Computed values

When TiMn2Se6 (space group P-3m1) (at 1 GPa) is calculated with r2SCAN+rVV10, the cell volume per atom is 20.8 Å3/atom.